Calculated properties

ZrOsIrAl (F-43m) by LDA => computed energy band gap 0.29 eV
AuAgY2S4 (Pm, monoclinic) by HSE06 => computed energy band gap 2.31 eV
TiCo2Al2 (I4/mmm), at 6 GPa by HSE06 (remark: doubtful: it relaxed to a cell whose proportions differ from the given one's by over 8%) => frequency of the lowest Γ-point optical mode (negative values denote imaginary frequencies) 177.7 cm^-1
ZnAgAu2 (P4/mmm, tetragonal), at 6 GPa by LDA (VWN) => computed energy band gap 0.00 eV
PdAu3 (I4/mmm) by r²SCAN => electronic density of states near the Fermi level (within about 0.2 eV) 0.299 states/eV per atom, average band velocity magnitude at EF 9.882 10⁵ m/s, polarization-averaged intraband plasma energy 7.158 eV, free-carrier plasma energy in the ab plane 7.114 eV, Drude plasma energy ħω_p along the c axis 7.245 eV, bulk resistivity × MFP, directional mean 10.40 10⁻¹⁶ Ω m²
InSbSSe2 (P3m1, trigonal), +3% shear strain between [11-20] and [1-100] by MVS => computed energy band gap 0.97 eV
PbIn4S3 (I4/mmm, tetragonal) by r²SCAN => crystallographic density Dx 6.547 g/cm3, mean nearest-neighbour (NN) spacing 2.800 Å, a 5.836 Å, unit cell dimension c 11.36 Å, mean Pb-site bond distance (CN = 6) 2.936 Å
Ba2SrNBi (P4/mmm, tetragonal) by AM05 => incompressibility 40 GPa
LiSnP (R-3m) by SevenNet-0 (machine-learned potential) => shear modulus (VRH average) 19.95 GPa, Hill Young's modulus EH 51.59 GPa, elastic stiffness c11 84.07 GPa, elastic stiffness c12 34.17 GPa, elastic stiffness c13 19.53 GPa, elastic stiffness c33 65.57 GPa
NbTl3S4 (I-43m, cubic) by r²SCAN+rVV10 => volume 27.8 A^3/atom
tetragonal BaTiO3 (P4mm) by PBEsol => frequency of the lowest Γ-point optical mode (negative values denote imaginary frequencies) -109.9 cm^-1, mean high-frequency relative permittivity 6.205, directionally averaged long-wavelength refractive index 2.491, ne − no -0.143 [measured: electronic permittivity = 5.8 (square of refractive index), refractive index = 2.365 (at 546 nm), size of the birefringence = 0.097 (single crystal, at 450 nm)]
RbTlI2O6 (Pm), on the lattice of KRbI2O6 by HSE06 => computed energy band gap 3.92 eV
ferroelectric sodium nitrite by HSE06 => ΔEf -0.85 eV per atom [measured: formation enthalpy = -358.7 kJ/mol (298 K)]
GaKGe (P63/mmc, hexagonal), on the lattice of KGaSi by r²SCAN => mean nearest-neighbour (NN) spacing 2.805 Å, mean Ge-site bond distance (CN = 3) 2.396 Å
Al2In4NAs5 (Pm, monoclinic) by MACE-MPA-0 (machine-learned potential) => Debye temperature from elastic constants 259.7 K
SnZnY2N4 (Pm, monoclinic) by PBEsol => mean Y-site bond distance (CN = 4) 2.278 Å
Mo8Ta (I4/mmm, tetragonal), +2.25% shear strain between [001] and [100] by MACE-MPA-0 (machine-learned potential) => strain energy Es 2.121 meV atom⁻¹, shearing stress 1.905 GPa
Zn2CuNb (P4/mmm, tetragonal) by vdW-DF-C09 => volume 13.9 A^3/atom
AlTa3C2 MAX phase, +1.5% uniaxial strain along [1-100] by r²SCAN => electronic density of states near the Fermi level (within about 0.4 eV) 0.187 states/eV per atom, strain energy Es 3.639 meV atom⁻¹, uniaxial stress σ (positive in tension) 5.882 GPa
ordered Sc0.5In0.5N (Cm, monoclinic) by HISS => frequency of the lowest Γ-point optical mode (negative values denote imaginary frequencies) 110.1 cm^-1
In5Al3P8 (Cm), on the lattice of In5Al3As8 by HSE06 => mean nearest-neighbour (NN) spacing 2.522 Å, mean P-site bond distance (CN = 4) 2.575 Å
Rb2KBP2 (I4/mmm, tetragonal) by PET-OMat-S (machine-learned potential) => frequency of the lowest Γ-point optical mode (negative values denote imaginary frequencies) -52.11 cm^-1
CoAg5 (P4/mmm, tetragonal) by PBEsol => volume 15.7 A^3/atom
BiMgRaH (P3m1, trigonal) by r²SCAN => volume 28.6 A^3/atom